We ran r2SCAN with HSE06 band edges on a hydrogen interstitial defect (H$_{i}$) in Sr$_4$O(SeO$_3$)Se$_2$ (space group Pm) (in the growth that favours it most) and found that its formation energy ΔE$_f$ with the Fermi level at the center of the bandgap is 0.43 eV. When a Mg$_6$NiO$_8$(1 0 0) slab (space group Fm-3m) (terminated by Mg$_2$NiO$_4$ over O, from the bulk band edges) is calculated with DFT-HSE06, the ionization energy is 7.0 eV. We ran r2SCAN with HSE06 band edges on lanthanum substituting for strontium (La$_{Sr}$) in Sr$_3$Al$_3$Ge$_2$SbO$_{14}$ (space group P321) (in the growth that favours it most) and found that its formation energy ΔE$_f$ with the Fermi level at the center of the bandgap is -0.55 eV. When a beta-MgSO$_4$(0 2 1) slab (terminated by 0.5 O (out of MgSO$_2$) over half a layer of O, half a layer of O, MgSO$_{1.5}$ (out of MgSO$_2$) and O) is calculated with DFT-r2SCAN, the O surface-atom displacement along the outward normal, referenced to the slab center is -0.42 Å. When In vacancy in bixbyite In2O3 (space group Ia-3) (site 24d at 0.28 0 0.25, in the growth that favours it most) is calculated with r2SCAN with HSE06 band edges (remark: further charges may be stable), the defect formation energy of the -3 charge state for E$_F$ at the valence band edge is 11.75 eV. When a neutral magnesium vacancy (V$_{Mg}$) in MgAg$_2$In (space group Fm-3m) (Mg-rich) is calculated with DFT-r2SCAN, the unrelaxed formation energy E$_f$ is 0.94 eV and the change in total magnetization is 0.0 μB. When interstitial titanium (Ti$_{i}$) in ZrTiO$_4$ (space group P2/c) is calculated with DFT-HSE06 (remark: further charges may be stable), the (+4/+3) transition level above the valence band is 3.20 eV, the (+4/+3) transition level below the conduction band is 1.55 eV, the (+3/+2) triple donor level above the valence band is 3.45 eV, the (+3/+2) triple donor level below the conduction band is 1.29 eV, the (+2/+1) double donor level above the valence band is 3.97 eV and the (+2/+1) double donor level below the conduction band is 0.77 eV. We ran DFT-HSE06 on As on Si's site next to vanadium (V, which isn't a vacancy) on Si's site in 4H-SiC (space group P63mc) and found that its (+2/+1) double donor level above the valence band is 0.57 eV, its (+2/+1) double donor level below the conduction band is 2.57 eV, its (+1/0) donor level above the valence band is 1.53 eV and its (+1/0) donor level below the conduction band is 1.61 eV.